Crystal & Case & Functional & Remark & log10 of the net rate per site in s⁻¹ at 150 °C, ignoring competing reactions & log10 of the net rate per site in s⁻¹ at 250 °C, ignoring competing reactions & log10 of the net rate per site in s⁻¹ at 350 °C, ignoring competing reactions \\
\hline
OH-terminated amorphous SiO$_{2}$ (4.1 OH nm⁻²) & reaction O-H* + HfI4 → O-HfI3* + HI at a full inhibitor layer of (dimethylamino)trimethylsilane (bound by SiMe3(NMe2) + H* → SiC3H9* + C2H7N; 2.8 per nm²), 1.45 nm² cell, gas at 10 Pa & transition-state theory on HSE06-D3(BJ)//r2SCAN+rVV10 & not checked against measurements; an unconfirmed saddle; one patch of a glass that a learned potential made; the slab has a lower form; with estimated vibrations & -14.8 & -12.2 & -10.4 \\